compound; symmetry; case; method; remark; energy of formation [eV]
WMoSSe3; P3m1; neutral Se vacancy (site 1 of 3), 24-atom cell, from the pure elements; rev-vdW-DF2; -; 2.88
ordered Hf0.75Zr0.25S2; P-3m1, No. 164; neutral S vacancy defect (Vac_S) (site 1 of 4), 36-atom cell, from the pure elements; SevenNet-0+D3(BJ) (machine-learned potential); -; 3.33
NiAs-type PdSb; -; neutral Pd vacancy defect (Vac_Pd), 32-atom cell, Sb-rich; DFT-PBEsol; -; 0.16
ordered MoS1.5Se0.5; P3m1, No. 156; neutral Mo antisite on the S site (Mo_S) (site 3 of 3), 24-atom cell, from the pure elements; MACE-MPA-0 (machine-learned potential); doubtful: it includes the strain energy of another functional's geometry; 4.15